Simulation summary

[HISS+SOC] In4Al2As3Bi3 in P3m1, on the lattice of In4Al2As3Sb3: calculated energy gap = 0.16 eV
[r²SCAN] WV4C5 in P-6m2, on the lattice of WMo4C5: net magnetization = 0.35 Bohr magnetons per atom